Task: estimate the HSE06 result for a Si vacancy with added 2 H near the interface of SiO2 on Si0.75Ge0.25(001) strained to Si (0.9 Å into the Si0.75Ge0.25 from interface 1) (remark: one site in one model; the defect moves or rebonds away from this site; includes a wider rearrangement of the stack; not checked against measurements).
Answer: passivation energy referenced to molecular H₂ (negative = exothermic, EF at mid-gap of Si₀.₇₅Ge₀.₂₅) -1.21 eV

Q: What does HISS give for an O dangling bond (backed by one Si) with added H near the interface of SiO2 on 3C-SiC(001) (z = 3.6 Å into amorphous SiO₂, with z = 0 at interface 1) (remark: one site in one model; a lower structure may be missing; the same calculation in HSE06 missed its lab check)?
A: The passivation reaction energy (negative if exothermic) exchanging atoms with H2 molecules (Fermi level at mid-gap of 3C-SiC) is -3.30 eV.

Task: estimate the HSE06 result for C on Ga's site with added H near the interface of Al2O3 on GaN(0001) (3.3 Å into the GaN from interface 1, the Ga face, (0001), of GaN against Al2O3) (remark: one site in one model; the passivant doesn't stay bonded at the defect; not checked against measurements).
Answer: passivation energy referenced to molecular H₂ (negative = exothermic, EF at mid-gap of GaN) -0.99 eV

Q: What does HISS give for N on Si's site with added H near the interface of nitrided SiO2 on Si(001) (in the silicon, 7.6 Å away from interface 1) (remark: one site in one model; the passivant doesn't stay bonded at the defect; not checked against measurements)?
A: The defect passivation energy with chemical potentials set by H₂ molecules (Fermi energy at Si midgap, negative if exothermic) is -0.75 eV.

Task: estimate the HISS result for carbon substituting for oxygen together with added hydrogen near the amorphous HfO₂/amorphous InGaZnO₄ interface (z = 1.0 Å into amorphous InGaZnO₄, with z = 0 at interface 2) (remark: one site in one model; includes a wider rearrangement of the stack; the passivant doesn't stay bonded at the defect; an unsure charge correction; not checked against measurements).
Answer: DFT reaction energy of passivation against H₂ molecules, EF at mid-gap in amorphous InGaZnO₄ (negative values exothermic) -1.30 eV

Q: What does HISS give for a near-interface O vacancy with incorporated H in the Si₄O₅N₂/Si(001) stack (z = 4.7 Å into amorphous Si₄O₅N₂, with z = 0 at interface 1) (remark: one site in one model; the defect moves or rebonds away from this site; its rebonding leaves an atom further out short of a bond; not checked against measurements)?
A: The defect passivation energy with chemical potentials set by H₂ molecules (Fermi energy at Si midgap, negative if exothermic) is -1.05 eV.

Task: estimate the HSE06 result for an O vacancy with added H near the interface of HfSiO4 on Si(001) (0.4 Å into the amorphous HfSiO4 from interface 1, the upper (001) face of Si against HfSiO4) (remark: one site in one model; not checked against measurements).
Answer: defect passivation energy with chemical potentials set by H₂ molecules (Fermi energy at Si midgap, negative if exothermic) -0.32 eV

Q: What does r2SCAN give for B on Si's site with added H near the interface of HfO2 on Si(001) (0.0 Å into the amorphous HfO2 from interface 1, the upper (001) face of Si against HfO2) (remark: one site in one model; the passivant doesn't stay bonded at the defect; not checked against measurements)?
A: The defect passivation energy with chemical potentials set by H₂ molecules (Fermi energy at Si midgap, negative if exothermic) is -0.61 eV.

Q: What does r2SCAN give for N on O's site with added H near the interface of amorphous SiO₂ on amorphous InGaZnO₄ (model 2) (z = 3.5 Å into amorphous InGaZnO₄, with z = 0 at interface 2) (remark: one site in one model; not checked against measurements)?
A: The DFT reaction energy of passivation against H₂ molecules, EF at mid-gap in amorphous InGaZnO₄ (negative values exothermic) is -2.08 eV.

Q: What does HISS give for the V_O + 2H defect close to the HfO₂/GaN(0001) interface (0.8 Å deep in a-HfO₂ on Ga-face GaN (0001), interface 1) (remark: one site in one model; includes a wider rearrangement of the stack; a lower structure may be missing; not checked against measurements)?
A: The passivation energy referenced to molecular H₂ (negative = exothermic, EF at mid-gap of GaN) is -1.49 eV.

Task: estimate the HSE06 result for a Ga vacancy with added H near the interface of Al2SiO5 on GaN(0001) (3.5 Å into the GaN from interface 1, the Ga face, (0001), of GaN against Al2SiO5) (remark: one site in one model; the defect moves or rebonds away from this site; includes a wider rearrangement of the stack; an unsure charge correction; not checked against measurements).
Answer: passivation energy referenced to molecular H₂ (negative = exothermic, EF at mid-gap of GaN) -1.66 eV

Task: estimate the HISS result for Fe on Ga's site with added H near the interface of SiO2 on the polar faces of GaN (d = 3.2 Å into GaN, interface 1: Ga-polar GaN(0001)/SiO₂) (remark: one site in one model; its depth differs with its charge; not checked against measurements).
Answer: passivation energy referenced to molecular H₂ (negative = exothermic, EF at mid-gap of GaN) -0.50 eV

Task: estimate the HSE06 result for C on O's site with added H near the interface of amorphous Al2O3 on amorphous InGa3Zn2O8 (1.8 Å into the amorphous InGa3Zn2O8 from interface 1) (remark: one site in one model; includes a wider rearrangement of the stack; an unsure charge correction; its depth differs with its charge; the passivant doesn't stay bonded at the defect; not checked against measurements).
Answer: DFT reaction energy of passivation against H₂ molecules, EF at mid-gap in amorphous InGa₃Zn₂O₈ (negative values exothermic) -1.13 eV

Task: estimate the HSE06 result for a regular Si-Si bond with added H near the interface of SiO2 on relaxed Si0.25Ge0.75(001) (0.7 Å into the Si0.25Ge0.75 from interface 2) (remark: one site in one model; the passivant doesn't stay bonded at the defect; the defect moves or rebonds away from this site; its rebonding leaves an atom further out short of a bond; not checked against measurements).
Answer: passivation energy referenced to molecular H₂ (negative = exothermic, EF at mid-gap of Si₀.₂₅Ge₀.₇₅) 1.00 eV

Q: What does r2SCAN give for an O vacancy with added H near the interface of amorphous Al2O3 on amorphous InGaZnO4 (0.4 Å into the amorphous Al2O3 from interface 2) (remark: one site in one model; the defect moves or rebonds away from this site; an unsure charge correction; a lower structure may be missing; the passivant doesn't stay bonded at the defect; its depth differs with its charge; not checked against measurements)?
A: The DFT reaction energy of passivation against H₂ molecules, EF at mid-gap in amorphous InGaZnO₄ (negative values exothermic) is -1.53 eV.

Task: estimate the HSE06 result for a C dangling bond (backed by three C) with added H near the interface of SiO2 on diamond(111) (0.9 Å into the diamond from interface 2) (remark: one site in one model; a lower structure may be missing; not checked against measurements).
Answer: passivation reaction energy (negative if exothermic) exchanging atoms with H2 molecules (Fermi level at mid-gap of diamond) -2.25 eV